Computed values

Task: estimate the r2SCAN+rVV10 shifted to the HSE06 gap result for trigonal ThGeI₆ (space group P3̄1m).
Answer: n_o(589 nm) 2.45 and c-axis refractive index at 589 nm 2.64

Q: What does r2SCAN shifted to the HSE06 gap give for triclinic Sn₈In₆S₁₉ (space group P1)?
A: The refractive index at 589 nm for light polarized at 17° to b is 3.44, the RI at 589 nm (39° from the c axis) is 3.54 and the refractive index at 589 nm in a direction 20° from the a axis is 3.69.

Q: What does r2SCAN shifted to the HSE06 gap give for trigonal BiCsTeO₆ (space group P312)?
A: The n_o(589 nm) is 1.92 and the c-axis refractive index at 589 nm is 1.81.

Task: estimate the r2SCAN shifted to the HSE06 gap result for tetragonal ZnCu₂O₄ (space group I4₁/a).
Answer: n_o(589 nm) 4.50 and c-axis refractive index at 589 nm 4.21

Task: estimate the r2SCAN+rVV10 shifted to the HSE06 gap result for AcSCl (space group P21/c).
Answer: refractive index along a* (λ = 589 nm) 2.03, c-axis refractive index at 589 nm 2.11 and refractive index n_b at 589 nm 2.12

Q: What does r2SCAN+rVV10 shifted to the HSE06 gap give for rhombohedral Np₃YTl₄Se₈ (space group R3̄m)?
A: The n_o(589 nm) is 3.85 and the c-axis refractive index at 589 nm is 2.95.

Q: What does r2SCAN+rVV10 shifted to the HSE06 gap give for MgSiF6·6H2O (space group P21/c)?
A: The refractive index n_b at 589 nm is 1.36, the refractive index at 589 nm in a direction 34° from the a axis is 1.36 and the RI at 589 nm (43° from the c axis) is 1.38.
In experiments on MgSiF6(H2O)6 (phase not stated), the refractive index is 1.3439 (at 589 nm, in the basal plane, 298 K).

Task: estimate the r2SCAN+U shifted to the HSE06 gap result for Rb2Cu2NiF6 (space group C2/m).
Answer: refractive index n_b at 589 nm 1.57, refractive index at 589 nm in a direction 13° from the a axis 1.63 and RI at 589 nm (13° from the c axis) 1.72

Q: What does r2SCAN shifted to the HSE06 gap give for rhombohedral HfTaP₃O₁₂ (space group R3c)?
A: The n_o(589 nm) is 1.71 and the c-axis refractive index at 589 nm is 1.70.

Task: estimate the r2SCAN+rVV10 shifted to the HSE06 gap result for monoclinic OsNaBr₆ (space group C2/c).
Answer: refractive index at 589 nm in a direction 21° from the a axis 2.53, refractive index n_b at 589 nm 2.50 and RI at 589 nm (11° from the c axis) 2.59

Q: What does r2SCAN+rVV10 shifted to the HSE06 gap give for monoclinic C₁₃H₁₃N₃OS (space group P2₁)?
A: The RI at 589 nm (almost normal to the bc plane) is 1.72, the refractive index n_b at 589 nm is 2.16 and the RI at 589 nm (4° from the c axis) is 2.47.

Task: estimate the r2SCAN+U shifted to the HSE06 gap result for triclinic Nb₂CoBaO₈ (space group P1̄).
Answer: refractive index at 589 nm in a direction 20° from the a axis 2.12, RI at 589 nm (21° from the c axis) 2.23 and refractive index at 589 nm for light polarized at 31° to b 2.40

Task: estimate the r2SCAN shifted to the HSE06 gap result for rhombohedral Li₇SbO₆ (space group R3).
Answer: n_o(589 nm) 1.71 and c-axis refractive index at 589 nm 1.73

Q: What does r2SCAN+rVV10 shifted to the HSE06 gap give for tetragonal Cu₂BaTe₂ (space group I4/mmm)?
A: The n_o(589 nm) is 3.30 and the c-axis refractive index at 589 nm is 4.03.

Task: estimate the r2SCAN shifted to the HSE06 gap result for monoclinic NaNpWO₈S (space group C2).
Answer: RI at 589 nm (8° from the c axis) 1.91, RI at 589 nm (almost normal to the bc plane) 1.92 and refractive index n_b at 589 nm 2.00

Q: What does r2SCAN+U shifted to the HSE06 gap give for orthorhombic CoDy₂BaO₅ (space group Immm)?
A: The n_a(589 nm) is 2.09, the refractive index n_b at 589 nm is 2.06 and the c-axis refractive index at 589 nm is 2.08.